{"compound": "In3Se2", "space_group": "R-3m, rhombohedral", "method": "LAK", "calculated band-gap energy [eV]": 0.00}
{"compound": "CaCoPd2Ga4", "space_group": "R-3m, rhombohedral", "method": "DFT-PBEsol", "calculated band-gap energy [eV]": 0.00}
{"compound": "C10H11NTe", "space_group": "P-1, triclinic", "method": "r²SCAN+D4+SOC", "calculated band-gap energy [eV]": 3.03}
{"compound": "InCu2Sb", "space_group": "P2_1/m, monoclinic", "method": "DFT-HSE06", "calculated band-gap energy [eV]": 0.00}
{"compound": "BeAl2SiN4", "space_group": "I-42m, tetragonal", "method": "MS1", "calculated band-gap energy [eV]": 3.99}
{"compound": "Ag5F4I", "space_group": "I4/m, tetragonal", "method": "DFT-r2SCAN", "calculated band-gap energy [eV]": 0.59}
{"compound": "Lu6As2Sb3Bi", "space_group": "C2/m, monoclinic", "method": "DFT-r2SCAN", "calculated band-gap energy [eV]": 0.00}
{"compound": "marcasite-type FeSe2", "space_group": "Pnnm", "expt.": "band gap 1.0 eV (orthorhombic)", "method": "r²SCAN+rVV10", "calculated band-gap energy [eV]": 0.75}
{"compound": "CsCoO2", "space_group": "Fd-3m, cubic", "method": "DFT (LDA)", "calculated band-gap energy [eV]": 0.00}
{"compound": "C11H8BrN3O", "space_group": "P-1", "method": "r²SCAN+D3(BJ)", "calculated band-gap energy [eV]": 2.36}
{"compound": "Sc4IrCu3", "space_group": "I4/mmm", "system": "I4/mmm order with 42% unlike pairs", "method": "DFT-HSE06", "calculated band-gap energy [eV]": 0.00}
{"compound": "MgPbSn2Se4", "space_group": "P2/m, monoclinic", "system": "applied [100]–[010] shear of +1.8%", "method": "r²SCAN0", "calculated band-gap energy [eV]": 0.30}
{"compound": "CrPd2", "space_group": "Fmmm, orthorhombic", "method": "DFT-r2SCAN", "calculated band-gap energy [eV]": 0.00}
{"compound": "Pd9InSn2", "space_group": "P4/mmm, tetragonal", "method": "MVS", "calculated band-gap energy [eV]": 0.00}
{"compound": "Mn3Co3Ni4", "space_group": "P3m1, trigonal", "method": "DFT-PBEsol", "calculated band-gap energy [eV]": 0.00}
{"compound": "Rh3IrAl4", "space_group": "P4/mmm", "method": "DFT-PBEsol", "calculated band-gap energy [eV]": 0.00}